Task: estimate the r2SCAN result for Th2Zn17-type Th₂Co₁₇.
Answer: formation energy -0.1 eV/atom